DFT results

Calculations on ScHf4C3N2 (space group R-3m) with r²SCAN yield a reflectance at a wavelength of 450 nm of 35 %, a reflectance at a wavelength of 550 nm of 35 %, a reflectance at a wavelength of 633 nm of 28 % and a reflectance at a wavelength of 650 nm of 29 %.
Calculations on cubic BiCl6CuFr2 (space group Fm-3m, cubic) with r2SCAN+rVV10 yield an energy above the convex hull of 4 meV atom⁻¹, a crystal density of 5.40 g/cm3 and a ΔHf (incl. SOC) of -1.568 eV atom⁻¹.
With r²SCAN, we obtain for tetragonal Ca4LaZn5 (space group P4/mmm, tetragonal) an atomic volume of 24.9 A^3/atom.
Calculations on orthorhombic AgCa3Pd3 (space group Cmcm, orthorhombic) with r²SCAN yield a spectral extent of optical hyperbolicity of 0.00 eV and an average interband dielectric loss factor ε″ over the 800–2500 nm band of 28.
Calculations on orthorhombic Mn6P5Zr3 (space group Pmmn, orthorhombic) with r²SCAN yield an average partial charge on zirconium by Bader partitioning of 1.60 e, an average partial charge on manganese by Bader partitioning of 0.35 e and an average partial charge on phosphorus by Bader partitioning of -1.38 e.
Calculations on monoclinic InSiSr (space group C2/m, monoclinic) with r²SCAN yield an interband part of Im ε(ω) at a photon energy of 3 eV of 12 and an interband part of Im ε(ω) at a photon energy of 5 eV of 6.0.
With r²SCAN, we obtain for SrMg11Ag (space group C2/m) an EFG tensor eigenvalue Vzz for Sr of 1.00 ×10²¹ V/m², a (Vxx − Vyy)/Vzz at the Sr site of 0.03, a magnitude of CQ(Sr) of 7.38 MHz and a highest-frequency Sr NQR line of 1.23 MHz.
Calculations on orthorhombic Al3Au4Sn (space group Pmm2, orthorhombic) with r²SCAN yield a density of states at the Fermi level with spin-orbit coupling of 0.26 per eV per atom.
Calculations on monoclinic Ca2EuO6Ta (space group Pc, monoclinic) with r²SCAN yield an atomic volume of 13.2 A^3/atom.
With GW (G0W0@r2SCAN), we obtain for Sr2Bi2O2Te3 (space group C2/m) a calculated band-gap energy of 1.48 eV.
With r²SCAN, we obtain for orthorhombic Fe3Ti (space group Cmcm, orthorhombic) a L* (CIELAB colour) of 77, a CIE 1976 a* coordinate of 2, a b* of 0.00 and a CIELAB chroma C* of 2.
Calculations on CsTaPS6 (space group P21/c) with r2SCAN+rVV10 yield an average Bader volume per Cs atom of 39.1 Å³, an average Bader volume per Ta atom of 12.0 Å³, an average Bader volume per P atom of 10.0 Å³ and an average Bader volume per S atom of 28.8 Å³.
Calculations on hexagonal Si6Ta3V7 (space group P-62m, hexagonal) with r²SCAN yield a V–V nearest-neighbor distance of 2.42 Å, a V–Si nearest-neighbor distance of 2.52 Å and a Ta–Si nearest-neighbor distance of 2.57 Å.
With r2SCAN+rVV10, we obtain for tetragonal Ba4Ga4Se12Sn (space group P-421c, tetragonal) a bulk modulus B of 36 GPa.
With r2SCAN+U+rVV10, we obtain for hexagonal Br3H2Ti (space group P63/mmc, hexagonal) an electron effective mass m* of 7.90 m_0.
Calculations on tetragonal In4La5Pd (space group P4/mmm, tetragonal) with r²SCAN yield a La 5d orbital occupancy per atom of 2.1, a band center ε_5d − EF of occupied La states of -1.77 eV, a La 4f orbital occupancy per atom of 0.1, a band center ε_4f − EF of occupied La states of -1.24 eV, a Pd 4d orbital occupancy per atom of 9.2 and a band center ε_4d − EF of occupied Pd states of -3.25 eV.